Simulation summary

TASK predicts that a vacant oxygen site near the boundary between (001)-oriented SnO and its amorphous Al2O3 overlayer (in the amorphous Al2O3, 1.1 Å away from interface 1) (remark: one site in one model; one charge is only metastable; the same calculation in HSE06 missed its lab check) has a transition level above valence band of SnO (+1/0) of -0.54 eV.